Simulation summary

## a-La2Si2O7, reaction Si-O + NH3 → Si-NH2 + H-O of one molecule with one Si-O bond, one scissile bond (1.63 Å, chosen for a low TS), attacked Si center bound to 4 O, leaving-group O to 1 Si and 2 La at 100° and 130° to the scissile bond
r2SCAN on r2SCAN+rVV10 geometries results
remark: the same calculation in r2SCAN+rVV10 missed its lab check on reaction energies; a learned potential made the glass; other bonds change too; the search is unsure in glasses with a metal; includes a lasting rearrangement of the glass
net reaction energy E_rxn (reference: molecule in vacuum and empty glass matrix, negative values favorable): 0.04 eV

## Ta segregated at the Σ9 (114)[1-10] symmetric tilt grain boundary in fcc Ir, most compressed Ir substitutional site, solute coverage 1/1.25 nm⁻²
r2SCAN results
remark: this method missed its lab check
impurity segregation energy with respect to the substitutional position in bulk Ir (negative = attractive): 0.27 eV

## the aqueous cleavage of the W-O bond of WO2(OH)-OWO2OH (a cluster model of WO3) by H3PO4, 4 further explicit waters, etchant at 1 mol/L, a path on which the metal first binds the new group
PBE0-D3(BJ)/SMD//B3LYP-D4 results
remark: this method missed its lab check; the vibrations don't confirm a saddle; includes the metal's uptake of water; the metal may hold too few waters; forms with a further bridge, which can be much lower, were left out
G_rel of the 1st TS (forming W–O bond, 25 °C, zero at separated reactants): -4.3 kJ/mol

## hexagonal tantalum(III) nitride (TaN) [P-6m2], vacancy-mediated manganese diffusion, substitutional on the N site, paired with V_N
PBEsol on r2SCAN geometries results
remark: the same calculation in r2SCAN missed its lab check
Q at fixed vacancy concentration: 2.90 eV

## hafnium zirconate (HfZrO4) [Pc], nitrogen–aluminum complex (N_O–Al_Zr), polar orthorhombic phase, Hf and Zr in alternate (001) planes, charge -1, spin 1/2, on the O site with 1 Hf and 2 Zr at a mean 2.11 Å, about C1 symmetry, nucleus: O with 2 Hf at 2.05 to 2.12 Å and 1 Zr at 2.16 Å, 2.88 Å from the atom with the most spin
PBEsol on HSE06 geometries results
isotropic ¹⁷O HFCC: -6.90 MHz
¹⁷O dipolar hyperfine coupling T (A∥ = a_iso + 2T): -3.87 MHz
¹⁷O quadrupole coupling constant: 1.62 MHz
atomic spin population (Voronoi partitioning): 0.023 electrons

## clean Si0.5Ge0.5(001)-(2×1) at the in-plane lattice constant of Si (−2.0% strain), reaction S (adatom) + Si (top layer) → S (top layer) + Si (adatom) (an adatom's exchange into the top layer), 2.36 nm² supercell
r2SCAN+rVV10 results
remark: its electronic state is in doubt; one random arrangement of the alloy
ZPE correction to Ea: -0.04 eV

## fluorinated bixbyite In2O3(111) slab with 3.4 bridge-site F atoms per nm² of surface, F atom (bonded to 3 In of the surface) of reacted MoF6 (split into F5MoO (with O from the slab, on In) and F (on In)), at a coverage of 0.56/nm²
r2SCAN on r2SCAN+rVV10 geometries results
remark: other products may be lower
Q_Bader of F (ground state): -0.79 e
Q_Bader of F (final state, incl. core-hole charge): -0.06 e
increase in the adsorbate's Bader electron population with the core hole (an overestimate of the charge transfer): 0.27

## a-Ru45W30C25, liquid-quenched
PBEsol results
remark: some light atoms bonded to each other; a learned potential made the glass
dens.: 13.9 g/cm3